Within PBE0-D3(BJ)/SMD//B3LYP-D4, the aqueous oxidation of the Si-Sb bond of SiH2(OH)-SbH2 (a cluster model of antimony-doped silicon) by ClO⁻ (single-step oxidation in 1 M etchant, 3 extra water molecules treated explicitly) (remark: this method missed its lab check) is found to have a Gibbs free energy of the reactant complex relative to the separated reactants at 25 °C of 16.4 kJ mol⁻¹, a Gibbs energy of the transition state relative to the separated reactants (Si-O forms, Sb-O forms, Si-Sb breaks and O-Cl breaks, 25 °C) of 43.0 kJ/mol and a free energy of the product complex with respect to the isolated reactants at 25 °C of -369.9 kJ mol⁻¹. Within ωB97M-V/C-PCM//B3LYP-D4, the aqueous reaction Si(NH2)(OH)2-NHSiH3 + HF + HCl (Si–N cleavage, silicon nitride cluster model) (3 additional explicit water molecules, 1 M preassociated etchant, associative pathway) (remark: this method missed its lab check) is found to have a Gibbs free energy of the reactant complex relative to the separated reactants at 25 °C of -36.4 kJ mol⁻¹, a ΔG‡(TS1) vs. separated reactants (Si–F formation + H transfer, 25 °C) of -18.8 kJ mol⁻¹, a ΔG(INT1, adduct) at 25 °C relative to separated reactants of -51.5 kJ mol⁻¹, a relative free energy at 25 °C of the adduct formed as the second intermediate, with the sum of the isolated reactants set to zero of -92.6 kJ mol⁻¹ and a free energy of the product complex with respect to the isolated reactants at 25 °C of -120.9 kJ mol⁻¹. the aqueous cleavage of the Si-H bond of SiH(CH3)2-H (a cluster model of hydrogen-rich SiC or SiCO) by water (3 further explicit waters, in pure water, direct path with no adduct) was studied in r2SCAN-D4/SMD//B3LYP-D4 (remark: this method missed its lab check), where its Gibbs free energy of the reactant complex relative to the separated reactants at 25 °C equals 20.8 kJ mol⁻¹, its Gibbs free energy of activation for Si–O bond formation, Si–H bond cleavage and 4 H transfers at 25 °C relative to the separated reactants equals 129.5 kJ mol⁻¹ and its free energy of the product complex with respect to the isolated reactants at 25 °C equals -59.8 kJ mol⁻¹. the aqueous cleavage of the Si-O bond of Si(C(CH3)3)(OH)2-OSiH3 (a cluster model of a low-k film or a silane's monolayer) by water (helped by H3PO4) (associative pathway, 3 additional explicit waters, etchant concentration 1 mol/L) was studied in r2SCAN-D4/SMD//B3LYP-D4 (remark: this method missed its lab check), where its Gibbs free energy of the reactant complex relative to the separated reactants at 25 °C equals 3.6 kJ mol⁻¹, its Gibbs free energy of the intermediate (adduct) relative to the separated reactants at 25 °C equals 115.6 kJ mol⁻¹ and its free energy of the product complex with respect to the isolated reactants at 25 °C equals 26.2 kJ mol⁻¹. the aqueous oxidation of the Si-Ge bond of SiH2(GeH3)-GeH3 (a cluster model of SiGe) by H2O2 (2 further explicit waters, etchant at 1 mol/L, multistep oxidation) was studied in ωB97M-V/C-PCM//B3LYP-D4 (remark: this method missed its lab check), where its Gibbs free energy of the reactant complex relative to the separated reactants at 25 °C equals 38.2 kJ mol⁻¹, its free energy of activation from the separated reactants to the first transition state at 25 °C (Si–O bond formation with 2 hydrogen transfers) equals 122.7 kJ mol⁻¹, its Gibbs free energy of the intermediate (adduct) relative to the separated reactants at 25 °C equals 124.4 kJ mol⁻¹, its G_rel of TS2 (Ge–O formation, Si–Ge and O–O scission, H-transfer, 25 °C, zero at isolated reactants) equals 135.3 kJ mol⁻¹ and its free energy of the product complex with respect to the isolated reactants at 25 °C equals -388.4 kJ mol⁻¹. the cleavage by aqueous H3PO4 of the Ge–N bond in a GeF3-NH2 cluster modeling the oxidized surface of germanium nitride (associative pathway, 3 additional explicit waters, etchant concentration 1 mol/L) was studied in r2SCAN-D4/SMD//B3LYP-D4 (remark: this method missed its lab check), where its Gibbs free energy of the reactant complex relative to the separated reactants at 25 °C equals 23.3 kJ mol⁻¹, its ΔG(INT1, adduct) at 25 °C relative to separated reactants equals -60.3 kJ mol⁻¹, its free energy of the second transition state (formation of the Ge–O bond) relative to the isolated reactants at 25 °C equals -41.9 kJ mol⁻¹, its relative free energy at 25 °C of the adduct formed as the second intermediate, with the sum of the isolated reactants set to zero equals -107.8 kJ mol⁻¹, its Gibbs free energy of the third transition state (Ge–N cleavage with 3 H transfers) relative to the separated reactants at 25 °C equals -18.8 kJ mol⁻¹ and its free energy of the product complex with respect to the isolated reactants at 25 °C equals -90.4 kJ mol⁻¹. Within ωB97M-V/SMD//B3LYP-D4, the wet-etch step in which aqueous F⁻ together with NH4⁺ breaks the Si-N bond of Si(CH3)(OH)2-NHSiH3 (cluster model for SiCN) (3 additional explicit water molecules, 1 M preassociated etchant, associative pathway) (remark: this method missed its lab check) is found to have a Gibbs free energy of the reactant complex relative to the separated reactants at 25 °C of 19.9 kJ mol⁻¹, a G(TS1) − G(separated reactants) for Si–F formation at 25 °C of 55.4 kJ mol⁻¹, a ΔG(INT1, adduct) at 25 °C relative to separated reactants of 39.8 kJ mol⁻¹, a Gibbs energy ΔG of transition state 2 (transfer of hydrogen) relative to the infinitely separated reactants at 25 °C of 59.6 kJ mol⁻¹, a relative free energy at 25 °C of the adduct formed as the second intermediate, with the sum of the isolated reactants set to zero of 30.3 kJ mol⁻¹ and a free energy of the third transition state (Si-N bond breaking) with respect to the isolated reactants at 25 °C of 30.8 kJ mol⁻¹. W–N bond cleavage in WO2(OH)-NHWO2OH (a cluster model of the oxidized tungsten nitride surface) by F⁻ in aqueous solution (with 3 extra explicit water molecules and 1 M etchant, route where the new group first attaches to the metal) was studied in r2SCAN-D4/SMD//B3LYP-D4 (remark: this method missed its lab check; includes the metal's uptake of water; the metal may hold too few waters; forms with a further bridge, which can be much lower, were left out), where its Gibbs free energy of the reactant complex relative to the separated reactants at 25 °C equals -67.3 kJ mol⁻¹, its ΔG‡(TS1) vs. separated reactants (W–F formation + H transfer, 25 °C) equals -49.7 kJ mol⁻¹, its free energy at 25 °C of the intermediate with the bond unbroken and a new non-aqua ligand on the metal centre, relative to the isolated reactants equals -94.8 kJ mol⁻¹, its ΔG of TS2 vs. separated reactants (W–N cleavage, 25 °C) equals -73.4 kJ mol⁻¹ and its free energy of the product complex with respect to the isolated reactants at 25 °C equals -133.7 kJ mol⁻¹. the aqueous cleavage of the Si-O bond of SiH2(SiH3)-OH (a cluster model of silicon) by water (3 further explicit waters, in pure water, associative path) was studied in LC-ωPBE-D3(BJ)/SMD//B3LYP-D4 (remark: this method missed its lab check), where its Gibbs free energy of the reactant complex relative to the separated reactants at 25 °C equals 15.7 kJ mol⁻¹, its Gibbs free energy of the intermediate (adduct) relative to the separated reactants at 25 °C equals 92.8 kJ mol⁻¹ and its free energy of the product complex with respect to the isolated reactants at 25 °C equals 14.4 kJ mol⁻¹. Within r2SCAN-D4/SMD//B3LYP-D4, H3PO4-assisted hydrolysis of the Ge-H bond in GeH(SiH3)2-H, a SiGe cluster model, in water (microsolvated by 3 additional H2O, c(etchant) = 1 mol/L, direct path without an adduct) (remark: this method missed its lab check) is found to have a Gibbs free energy of the reactant complex relative to the separated reactants at 25 °C of 32.7 kJ mol⁻¹, a Gibbs energy of activation Δ‡G from separated reactants (germanium–oxygen bond formation, germanium–hydrogen bond cleavage and hydrogen transfer, T = 25 °C) of 139.3 kJ mol⁻¹ and a free energy of the product complex with respect to the isolated reactants at 25 °C of 31.6 kJ mol⁻¹. the breaking by HF2⁻, in water, of the Ge-Ge bond of a corner Ge(OH)-Ge on a ten-atom germanium cage capped with H (a (111)-face cluster model of germanium) (associative pathway, 3 additional explicit waters, etchant concentration 1 mol/L) was studied in LC-ωPBE-D3(BJ)/SMD//B3LYP-D4 (remark: this method missed its lab check), where its Gibbs free energy of the reactant complex relative to the separated reactants at 25 °C equals 20.2 kJ mol⁻¹, its ΔG‡(TS1) vs. separated reactants (Ge–F formation + H transfer, 25 °C) equals 107.4 kJ mol⁻¹, its ΔG(INT1, adduct) at 25 °C relative to separated reactants equals 106.4 kJ mol⁻¹, its ΔG of the second intermediate vs. separated reactants (bond broken, new group bound to the center, 25 °C) equals 136.1 kJ mol⁻¹, its free-energy change for forming the third intermediate (cleaved bond, new group at the reaction centre) from the separated reactants at 25 °C equals 158.2 kJ mol⁻¹ and its free energy of the product complex with respect to the isolated reactants at 25 °C equals 29.9 kJ mol⁻¹. the aqueous cleavage of the Si-Si bond of Si(OH)3-SiH2F (a cluster model of silicon) by water (3 further explicit waters, in pure water, associative path) was studied in ωB97M-V/C-PCM//B3LYP-D4 (remark: this method missed its lab check), where its Gibbs free energy of the reactant complex relative to the separated reactants at 25 °C equals 9.1 kJ mol⁻¹, its G(TS1) − G(separated reactants) for Si–O formation at 25 °C equals 48.0 kJ mol⁻¹, its ΔG(INT1, adduct) at 25 °C relative to separated reactants equals 49.4 kJ mol⁻¹, its ΔG(TS2) vs. separated reactants (Si-Si breaks, H transfer, 25 °C) equals 104.0 kJ mol⁻¹, its ΔG of the second intermediate vs. separated reactants (bond broken, new group bound to the center, 25 °C) equals 70.4 kJ mol⁻¹ and its relative free energy of TS3 (3 H transfers, 25 °C, isolated reactants = 0) equals 72.3 kJ mol⁻¹. the aqueous cleavage of the Ge-O bond of Ge(OH)3-OSiH3 (a cluster model of SiGe's oxide) by H3PO4 (no further explicit waters, etchant at 1 mol/L, associative path) was studied in LC-ωPBE-D3(BJ)/SMD//B3LYP-D4 (remark: this method missed its lab check), where its Gibbs free energy of the reactant complex relative to the separated reactants at 25 °C equals 14.3 kJ mol⁻¹, its ΔG‡(TS1) vs. separated reactants (Ge–O formation + H transfer, 25 °C) equals 45.1 kJ mol⁻¹, its Gibbs free energy of the intermediate (adduct) relative to the separated reactants at 25 °C equals 33.1 kJ mol⁻¹, its ΔG of TS2 vs. separated reactants (Ge–O cleavage, 25 °C) equals 38.0 kJ mol⁻¹ and its free energy of the product complex with respect to the isolated reactants at 25 °C equals 17.0 kJ mol⁻¹. Within PBE0-D3(BJ)/SMD//B3LYP-D4, the cluster-model (Si10, H-capped, (100)-like) edge SiHF-Si bond under oxidation by H2O2 with HCl in aqueous solution (1 mol dm⁻³ preassociated etchant, 3 further water molecules treated explicitly, oxidation in one elementary step) (remark: this method missed its lab check) is found to have a Gibbs free energy of the reactant complex relative to the separated reactants at 25 °C of 28.2 kJ mol⁻¹, a relative Gibbs energy of the TS referenced to separated reactants (3 Si-O bonds formed, Si-Si bond broken, O-O bond broken, 2 H transferred, 25 °C) of 83.5 kJ mol⁻¹ and a free energy of the product complex with respect to the isolated reactants at 25 °C of -457.1 kJ mol⁻¹. Within ωB97M-V/SMD//B3LYP-D4, the wet-etch step in which aqueous OH⁻ breaks the Al-P bond of the AlP cluster model Al(OH)2(H2O)-PH2 (hydrolytic pathway, 1 M etchant, 3 added explicit waters) (remark: this method missed its lab check; includes the metal's uptake of water; the metal may hold too few waters) is found to have a Gibbs free energy of the reactant complex relative to the separated reactants at 25 °C of -66.1 kJ mol⁻¹, a Gibbs energy of TS-1 relative to the free reactants, Al-P breaks, at 25 °C of -35.4 kJ mol⁻¹, a ΔG(INT) vs. separated reactants, bond cleaved and no new non-water ligand on the metal, 25 °C of -57.1 kJ mol⁻¹ and a free energy of the product complex with respect to the isolated reactants at 25 °C of -141.6 kJ mol⁻¹. the aqueous-phase reaction of HF, aided by H3O⁺, with the silicon nitride model compound Si(NH2)3-NHSiF3 to break the Si–N bond (3 additional explicit water molecules, 1 M preassociated etchant, associative pathway) was studied in ωB97M-V/C-PCM//B3LYP-D4 (remark: this method missed its lab check), where its Gibbs free energy of the reactant complex relative to the separated reactants at 25 °C equals -37.5 kJ mol⁻¹, its ΔG(INT1, adduct) at 25 °C relative to separated reactants equals -62.2 kJ mol⁻¹, its relative free energy at 25 °C of the adduct formed as the second intermediate, with the sum of the isolated reactants set to zero equals -119.4 kJ mol⁻¹, its free energy of the Si–O bond-forming transition state TS3 relative to the isolated reactants at 25 °C equals -92.4 kJ mol⁻¹, its G_rel of the 3rd intermediate (adduct, T = 25 °C, zero at isolated reactants) equals -100.0 kJ mol⁻¹ and its G(TS4) − G(separated reactants) at 25 °C (TS4 involving 4 H transfers) equals -86.2 kJ mol⁻¹. aqueous-phase scission of the silicon–oxygen bond in Si(OH)3-OSi(OH)3 (a molecular model for SiO2) by HF (no extra explicit waters, [etchant] = 1 mol/L, by an associative mechanism) was studied in ωB97M-V/C-PCM//B3LYP-D4 (remark: this method missed its lab check), where its Gibbs free energy of the reactant complex relative to the separated reactants at 25 °C equals 3.5 kJ mol⁻¹, its ΔG‡(TS1) vs. separated reactants (Si–F formation + H transfer, 25 °C) equals 100.0 kJ mol⁻¹, its Gibbs free energy of the intermediate (adduct) relative to the separated reactants at 25 °C equals 5.4 kJ mol⁻¹, its Gibbs energy of the Si–O cleavage/H-transfer transition state TS2 at 25 °C relative to the reactants at infinite separation equals 100.0 kJ mol⁻¹ and its free energy of the product complex with respect to the isolated reactants at 25 °C equals -6.8 kJ mol⁻¹. the aqueous cleavage of the Si-O bond of Si(OH)3-OC2H5 (a cluster model of deposited SiO2) by water (3 further explicit waters, in pure water, associative path) was studied in ωB97M-V/SMD//B3LYP-D4 (remark: this method missed its lab check), where its Gibbs free energy of the reactant complex relative to the separated reactants at 25 °C equals 9.7 kJ mol⁻¹, its G(TS1) − G(separated reactants) for Si–O formation at 25 °C equals 60.0 kJ mol⁻¹, its ΔG(INT1, adduct) at 25 °C relative to separated reactants equals 59.2 kJ mol⁻¹, its relative free energy at 25 °C of the adduct formed as the second intermediate, with the sum of the isolated reactants set to zero equals 94.0 kJ mol⁻¹, its G_rel of the 3rd intermediate (adduct, T = 25 °C, zero at isolated reactants) equals 55.2 kJ mol⁻¹ and its free energy of the product complex with respect to the isolated reactants at 25 °C equals 10.4 kJ mol⁻¹. Within ωB97M-V/SMD//B3LYP-D4, neutral Mo–O bond hydrolysis in MoO2(OH)–OMoO2OH (MoO3 cluster model) in water (hydrolysis pathway, in pure water, 6 extra water molecules treated explicitly) (remark: this method missed its lab check; includes the metal's uptake of water; the metal may hold too few waters; forms with a further bridge, which can be much lower, were left out) is found to have a Gibbs free energy of the reactant complex relative to the separated reactants at 25 °C of -25.9 kJ mol⁻¹, a Gibbs free energy of activation for Mo–O bond cleavage at 25 °C relative to the separated reactants of 22.9 kJ mol⁻¹ and a free energy of the product complex with respect to the isolated reactants at 25 °C of -5.6 kJ mol⁻¹. Within PBE0-D3(BJ)/SMD//B3LYP-D4, the wet-etch step in which aqueous HF2⁻ breaks the Sc-N bond of the ScN cluster model ScCl2(H2O)-NHSc(OH)2(H2O) (with 3 extra explicit water molecules and 1 M etchant, route where the new group first attaches to the metal) (remark: this method missed its lab check; includes the metal's uptake of water; the metal may hold too few waters; forms with a further bridge, which can be much lower, were left out) is found to have a Gibbs free energy of the reactant complex relative to the separated reactants at 25 °C of -85.1 kJ mol⁻¹, a G(TS1) − G(separated reactants) for Sc–F formation at 25 °C of -45.1 kJ mol⁻¹, a Gibbs energy change at 25 °C from the separated reactants to the first intermediate (bond uncleaved, metal bearing a new group other than water) of -115.0 kJ mol⁻¹, a free energy of the second transition state (formation of the Sc–F bond) relative to the isolated reactants at 25 °C of -79.3 kJ mol⁻¹, a Gibbs free energy of the second intermediate (bond intact, new non-water ligand on the metal) relative to the separated reactants at 25 °C of -136.2 kJ mol⁻¹ and a free energy of the product complex with respect to the isolated reactants at 25 °C of -200.5 kJ mol⁻¹. Within ωB97M-V/SMD//B3LYP-D4, Si–C bond cleavage in the SiC or SiCO cluster model SiF3-C(SiH3)3 by HF2⁻ in aqueous solution (associative pathway, 3 additional explicit waters, etchant concentration 1 mol/L) (remark: this method missed its lab check) is found to have a Gibbs free energy of the reactant complex relative to the separated reactants at 25 °C of 33.5 kJ mol⁻¹, a ΔG(INT1, adduct) at 25 °C relative to separated reactants of -4.1 kJ mol⁻¹, a Gibbs free energy ΔG at 25 °C of the second transition state, in which the Si–F bond forms and hydrogen is transferred, referenced to infinitely separated reactants of 5.3 kJ mol⁻¹, a relative free energy at 25 °C of the adduct formed as the second intermediate, with the sum of the isolated reactants set to zero of -3.9 kJ mol⁻¹, a free-energy change for forming the third intermediate (cleaved bond, new group at the reaction centre) from the separated reactants at 25 °C of 72.1 kJ mol⁻¹ and a free energy of the product complex with respect to the isolated reactants at 25 °C of -119.0 kJ mol⁻¹. Within ωB97M-V/SMD//B3LYP-D4, Si-O bond rupture in Si(OH)3-OH induced by OH⁻ in aqueous solution (no extra explicit waters, [etchant] = 1 mol/L, by an associative mechanism) (remark: this method missed its lab check; with so few waters the separated reactants lie too high, so the etchant seems too reactive) is found to have a Gibbs free energy of the reactant complex relative to the separated reactants at 25 °C of -52.1 kJ mol⁻¹, a G(TS1) − G(separated reactants) for Si–O formation at 25 °C of 2.8 kJ mol⁻¹, a Gibbs free energy of the intermediate (adduct) relative to the separated reactants at 25 °C of -36.2 kJ mol⁻¹, a ΔG of TS2 vs. separated reactants (Si–O cleavage, 25 °C) of 1.9 kJ mol⁻¹ and a free energy of the product complex with respect to the isolated reactants at 25 °C of -52.9 kJ mol⁻¹. Within LC-ωPBE-D3(BJ)/SMD//B3LYP-D4, the aqueous cleavage of the Ge-Ge bond of Ge(OH)2F-GeH3 (a cluster model of germanium) by HF2⁻ (3 further explicit waters, etchant at 1 mol/L, associative path) (remark: this method missed its lab check) is found to have a Gibbs free energy of the reactant complex relative to the separated reactants at 25 °C of 22.3 kJ mol⁻¹, a ΔG(INT1, adduct) at 25 °C relative to separated reactants of 13.9 kJ mol⁻¹, a Gibbs free energy change from the free reactants to the second transition state (formation of the Ge–F bond and 2 hydrogen transfers) at 25 °C of 73.8 kJ mol⁻¹, a relative free energy at 25 °C of the adduct formed as the second intermediate, with the sum of the isolated reactants set to zero of 38.5 kJ mol⁻¹, a ΔG(TS3) vs. separated reactants, Ge–Ge bond breaking, T = 25 °C of 155.5 kJ mol⁻¹ and a free-energy change for forming the third intermediate (cleaved bond, new group at the reaction centre) from the separated reactants at 25 °C of 138.3 kJ mol⁻¹. the aqueous cleavage of the Si-Si bond of SiF3-SiH3 (a cluster model of silicon) by NH2O⁻ (3 further explicit waters, etchant at 1 mol/L, associative path) was studied in DLPNO-CCSD(T)/CBS//B3LYP-D4 plus ωB97M-V/SMD solvation (remark: this method missed its lab check), where its Gibbs free energy of the reactant complex relative to the separated reactants at 25 °C equals 40.9 kJ mol⁻¹, its ΔG(INT1, adduct) at 25 °C relative to separated reactants equals -37.1 kJ mol⁻¹, its Gibbs free energy ΔG at 25 °C of the second transition state, in which the Si–O bond forms and hydrogen is transferred, referenced to infinitely separated reactants equals -8.9 kJ mol⁻¹, its relative free energy at 25 °C of the adduct formed as the second intermediate, with the sum of the isolated reactants set to zero equals -55.1 kJ mol⁻¹, its free energy of the third transition state (Si-N bond breaking) with respect to the isolated reactants at 25 °C equals -39.4 kJ mol⁻¹ and its G_rel of the 3rd intermediate (adduct, T = 25 °C, zero at isolated reactants) equals -76.1 kJ mol⁻¹. Si(OSiH3)F2–OSiH3 + H3O⁺(aq) (Si–O acid hydrolysis, SiO2 cluster model) (associative pathway, 4 additional explicit waters, etchant concentration 1 mol/L) was studied in r2SCAN-D4/SMD//B3LYP-D4 (remark: this method missed its lab check; probably too high, as the hydronium must stay beside the bond), where its Gibbs free energy of the reactant complex relative to the separated reactants at 25 °C equals 28.3 kJ mol⁻¹, its G(TS1) − G(separated reactants) for Si–O formation at 25 °C equals 61.1 kJ mol⁻¹, its ΔG(INT1, adduct) at 25 °C relative to separated reactants equals 49.5 kJ mol⁻¹, its Gibbs free energy of TS2 (2 H transfers) relative to the separated reactants at 25 °C equals 54.2 kJ mol⁻¹, its relative free energy at 25 °C of the adduct formed as the second intermediate, with the sum of the isolated reactants set to zero equals 54.6 kJ mol⁻¹ and its free energy of the third transition state (Si-O bond breaking) with respect to the isolated reactants at 25 °C equals 62.3 kJ mol⁻¹. Within ωB97M-V/C-PCM//B3LYP-D4, Ge–Ge oxidation by H2SO5(aq) in the Ge(GeH3)3-GeH3 cluster model of Ge (1 mol dm⁻³ preassociated etchant, 3 further water molecules treated explicitly, oxidation in one elementary step) (remark: this method missed its lab check) is found to have a Gibbs free energy of the reactant complex relative to the separated reactants at 25 °C of 38.7 kJ mol⁻¹ and a free energy of the product complex with respect to the isolated reactants at 25 °C of -336.8 kJ mol⁻¹. the aqueous cleavage of the In-N bond of In(OH)2(H2O)-NH2 (a cluster model of InN) by H3PO4 (3 further explicit waters, etchant at 1 mol/L, a path on which the metal first binds the new group) was studied in PBE0-D3(BJ)/SMD//B3LYP-D4 (remark: this method missed its lab check; includes the metal's uptake of water; the metal may hold too few waters), where its Gibbs free energy of the reactant complex relative to the separated reactants at 25 °C equals -56.6 kJ mol⁻¹, its Gibbs energy change at 25 °C from the separated reactants to the first intermediate (bond uncleaved, metal bearing a new group other than water) equals -68.8 kJ mol⁻¹, its free energy of the second transition state (formation of the In–O bond) relative to the isolated reactants at 25 °C equals -51.7 kJ mol⁻¹, its Gibbs free energy of the second intermediate (bond intact, new non-water ligand on the metal) relative to the separated reactants at 25 °C equals -65.0 kJ mol⁻¹ and its free energy of the third transition state (In-N bond breaking) with respect to the isolated reactants at 25 °C equals -9.6 kJ mol⁻¹. the aqueous cleavage of the Si-Ge bond of Si(OH)-Ge at a corner of a ten-atom cage cut from silicon and capped with H, as on a (111) face, with Si elsewhere (a cluster model of SiGe) by water (in neat water with 3 additional explicit waters, direct route without adduct formation) was studied in ωB97M-V/SMD//B3LYP-D4 (remark: this method missed its lab check), where its Gibbs free energy of the reactant complex relative to the separated reactants at 25 °C equals 13.6 kJ mol⁻¹, its free energy at 25 °C of the bond-cleaved intermediate with a new group on the centre, relative to the isolated reactants equals 72.3 kJ mol⁻¹, its Gibbs energy ΔG of transition state 2 (transfer of hydrogen) relative to the infinitely separated reactants at 25 °C equals 75.1 kJ mol⁻¹ and its free energy of the product complex with respect to the isolated reactants at 25 °C equals -42.7 kJ mol⁻¹. the wet chemical oxidation of the Si-Ge bond in SiGe (cluster model SiH(OH)2-GeH3) by aqueous H2SO5 (3 extra waters included explicitly, relative to the preassociated etchant at 1 M, multistep oxidation path) was studied in PBE0-D3(BJ)/SMD//B3LYP-D4 (remark: this method missed its lab check), where its Gibbs free energy of the reactant complex relative to the separated reactants at 25 °C equals 8.5 kJ mol⁻¹, its free energy of activation from the separated reactants to the first transition state at 25 °C (Si–O bond formation with 2 hydrogen transfers) equals 51.2 kJ mol⁻¹, its ΔG(INT1, adduct) at 25 °C relative to separated reactants equals 43.2 kJ mol⁻¹, its relative free energy at 25 °C of the adduct formed as the second intermediate, with the sum of the isolated reactants set to zero equals 39.0 kJ mol⁻¹, its TS3 Gibbs energy relative to the separated reactants at 25 °C (Ge-O formation, Si-Ge rupture, O-O rupture, H transfer) equals 61.6 kJ mol⁻¹ and its free energy of the product complex with respect to the isolated reactants at 25 °C equals -459.7 kJ mol⁻¹. the wet-etch step in which aqueous OH⁻ breaks the Ti-O bond of the TiO2 cluster model Ti(OH)3-OTi(OH)3 (hydrolytic pathway, 1 M etchant, 6 added explicit waters) was studied in ωB97M-V/C-PCM//B3LYP-D4 (remark: this method missed its lab check; includes the metal's uptake of water; the metal may hold too few waters; forms with a further bridge, which can be much lower, were left out), where its Gibbs free energy of the reactant complex relative to the separated reactants at 25 °C equals -52.1 kJ mol⁻¹, its Gibbs free energy of activation for Ti–O bond cleavage at 25 °C relative to the separated reactants equals -16.4 kJ mol⁻¹ and its free energy of the product complex with respect to the isolated reactants at 25 °C equals -25.6 kJ mol⁻¹. Within ωB97M-V/C-PCM//B3LYP-D4, H3PO4-mediated hydrolytic Ge–Ge scission of GeH(OH)2-GeH3, a cluster model for germanium, in water (microsolvated by 3 additional H2O, c(etchant) = 1 mol/L, direct path without an adduct) (remark: this method missed its lab check) is found to have a Gibbs free energy of the reactant complex relative to the separated reactants at 25 °C of 8.3 kJ mol⁻¹, a free-energy barrier from the infinitely separated reactants to the first TS at 25 °C (Ge–O bond formation, Ge–Ge bond rupture and H transfer) of 152.1 kJ mol⁻¹, a free energy at 25 °C of the bond-cleaved intermediate with a new group on the centre, relative to the isolated reactants of 154.0 kJ mol⁻¹, a Gibbs free energy of TS2 (2 H transfers) relative to the separated reactants at 25 °C of 147.9 kJ mol⁻¹ and a free energy of the product complex with respect to the isolated reactants at 25 °C of 11.5 kJ mol⁻¹. the Ge–O bond-breaking reaction Ge(OH)3-OSiH3 + F⁻ in water (SiGe oxide cluster model) (associative pathway, 4 additional explicit waters, etchant concentration 1 mol/L) was studied in PBE0-D3(BJ)/SMD//B3LYP-D4 (remark: this method missed its lab check), where its Gibbs free energy of the reactant complex relative to the separated reactants at 25 °C equals 2.0 kJ mol⁻¹, its G(TS1) − G(separated reactants) for Ge–F formation at 25 °C equals 24.4 kJ mol⁻¹, its Gibbs free energy of the intermediate (adduct) relative to the separated reactants at 25 °C equals 2.3 kJ mol⁻¹, its ΔG of TS2 vs. separated reactants (Ge–O cleavage, 25 °C) equals 51.9 kJ mol⁻¹ and its free energy of the product complex with respect to the isolated reactants at 25 °C equals 11.3 kJ mol⁻¹.